formula  case  method  remark  Rh 3d5/2 core-level binding energy (CLBE, Fermi-level reference, aligned to one measured peak) [eV]  ΔBE(Rh 3d5/2) vs. the substrate peak [eV]
Rh(111) (clean surface)  surface Rh atom (bonded to 9 Rh, and to Cl and W of the adsorbate; 0.2 Å above the adsorbate-free surface's top heavy atom; one of 2 alike) beside intact adsorbed WCl5, adsorption density 1.01 nm⁻²  RPBE ΔSCF on r2SCAN+rVV10 geometries  its lab check passed, but had no case like this; includes a rearrangement of the slab; may be in another magnetic state; at best metastable, as a reacted form is lower  307.00  -0.21